Calculated properties

Q: What does r2SCAN meta-GGA give for CaYPS (R3m, no. 160)?
A: The electron effective mass is 0.32 m_e.

Task: estimate the AM05 result for Sc3NiZn2 (P4/mmm) (remark: doubtful: it includes the strain energy of another functional's geometry).
Answer: formation energy per atom -0.37 eV per atom

Q: What does DFT (PBEsol) give for ordered Mg₀.₅Hg₀.₅S (P-4m2, no. 115) (-2% uniaxial strain along [100])?
A: The energy difference ΔE with respect to the unstrained lattice is 1.469 meV/atom and the uniaxial stress (+ tensile, − compressive) is -0.977 GPa.

Q: What does TM give for LiPt₂Au₉ (P-3m1, no. 164)?
A: The atomic volume is 16.4 Å³/atom.

Task: estimate the DFT (PBEsol) result for MgHgZn2Se4 (P3m1) (remark: without LO-TO splitting).
Answer: highest Γ-point phonon frequency 303 cm⁻¹

Q: What does DFT-LDA give for NbMoPd (P4/nmm) (+1% biaxial strain in the (001) plane)?
A: The electronic density of states near the Fermi level (within about 0.2 eV) is 0.716 states/eV per atom.

Task: estimate the r2SCAN meta-GGA result for SnSSe (I4₁md, no. 109) (remark: without LO-TO splitting).
Answer: highest Γ-point phonon frequency 304 cm⁻¹

Task: estimate the HSE06 hybrid DFT result for zinc gallium oxide spinel.
Answer: theoretical minimum direct energy gap 4.548 eV